Simulation summary

Compound  Space group  System  Method  Remark  Result
NiAs-type NiBi  P6_3/mmc, hexagonal  -  PBE  -  density of states within about 0.2 eV of the Fermi energy 0.659 states/eV per atom; mean magnitude of the group velocity on the Fermi surface 5.882 10⁵ m/s
ordered Sn0.5Ge0.5  P3m1, trigonal  -  LDA  -  density of states within about 0.2 eV of the Fermi energy 0.150 states/eV per atom
(0001) hexagonal Rb3As surface  -  film 21.8 angstroms in thickness  PBE  doubtful  density of states within about 0.2 eV of the Fermi energy 0.130 states/eV per atom
TaNbC  P3m1, trigonal  -  PBEsol  -  density of states within about 0.2 eV of the Fermi energy 0.297 states/eV per atom
(110) HfTiGe2Si2 surface  F222, orthorhombic  film 6.5 angstroms in thickness  PBEsol  -  density of states within about 0.2 eV of the Fermi energy 0.474 states/eV per atom
(0001) VAlO3 surface  R-3, rhombohedral  film 4.5 angstroms in thickness  PBE  -  density of states within about 0.2 eV of the Fermi energy 0.898 states/eV per atom; spin polarization around the Fermi energy 100 %; max. atomic spin moment ms 1.943 μ_B
Sn4C3Ge  P3m1, trigonal  -  PBEsol  -  density of states within about 0.2 eV of the Fermi energy 0.227 states/eV per atom
(001) K2NiF4-type Sr2CrO4 surface  -  film 12.7 angstroms in thickness  r2SCAN  -  density of states within about 0.2 eV of the Fermi energy 0.470 states/eV per atom; spin polarization around the Fermi energy 100 %; max. atomic spin moment ms 1.997 μ_B
blue gold (AuIn2)  -  (110) face, film 11.6 angstroms in thickness  PBEsol  doubtful  density of states within about 0.2 eV of the Fermi energy 0.403 states/eV per atom
(101) RhPt surface  P4/mmm, tetragonal  film 20.3 angstroms in thickness  r2SCAN+SOC  -  density of states within about 0.2 eV of the Fermi energy 1.669 states/eV per atom
(11-20) ordered TaAs0.5P0.5 surface  P-6m2, hexagonal  film 5.0 angstroms in thickness  AM05  -  density of states within about 0.2 eV of the Fermi energy 0.547 states/eV per atom
(010) Zr2VCoH6 surface  Amm2, orthorhombic  film 3.6 angstroms in thickness  r2SCAN  -  density of states within about 0.2 eV of the Fermi energy 0.365 states/eV per atom; spin polarization around the Fermi energy 1.30 %; max. atomic spin moment ms 1.193 μ_B
(110) Au5Ag surface  C2/m, monoclinic  film 5.4 angstroms in thickness  PBEsol  -  density of states within about 0.2 eV of the Fermi energy 0.257 states/eV per atom
AgAl6  R-3  -  LDA  -  density of states within about 0.2 eV of the Fermi energy 0.358 states/eV per atom
(0001) ScCd3 surface  P6_3/mmc, hexagonal  film 4.8 angstroms in thickness  WC  -  density of states within about 0.2 eV of the Fermi energy 1.241 states/eV per atom
TaAsBr  R3m, rhombohedral  -  LDA  -  density of states within about 0.2 eV of the Fermi energy 0.972 states/eV per atom; mean magnitude of the group velocity on the Fermi surface 2.082 10⁵ m/s
(110) Fe4Co surface  I4/m, tetragonal  film 8.9 angstroms in thickness  PBEsol  -  density of states within about 0.2 eV of the Fermi energy 0.818 states/eV per atom; spin polarization around the Fermi energy -43.96 %; max. atomic spin moment ms 2.934 μ_B
CuAl2-type Ta2Ni  I4/mcm  -  PBE  -  density of states within about 0.2 eV of the Fermi energy 0.951 states/eV per atom
PdCrSb2  -  (10-10) surface slab, ~7 Å thick, outermost Sb replaced by Si  PBE  -  density of states within about 0.2 eV of the Fermi energy 0.619 states/eV per atom; spin polarization around the Fermi energy -1.94 %; max. atomic spin moment ms 3.072 μ_B
(010) ordered Hf0.5Ti0.5Si surface  Pmc2_1, orthorhombic  film 10.3 angstroms in thickness  RPBE  -  density of states within about 0.2 eV of the Fermi energy 0.703 states/eV per atom
TiTaRu2  P4/mmm, tetragonal  -  r2SCAN  -  density of states within about 0.2 eV of the Fermi energy 0.697 states/eV per atom; mean magnitude of the group velocity on the Fermi surface 3.342 10⁵ m/s
ZrPtGe2  Pmn2_1, orthorhombic  -  MS2  -  density of states within about 0.2 eV of the Fermi energy 0.400 states/eV per atom
TaNi2  -  (110) surface slab, ~11 Å thick, outermost Ni replaced by Ti  PBE  -  density of states within about 0.2 eV of the Fermi energy 1.245 states/eV per atom
(11-20) TaP surface  P-6m2, hexagonal  film 6.6 angstroms in thickness  LDA  doubtful  density of states within about 0.2 eV of the Fermi energy 0.318 states/eV per atom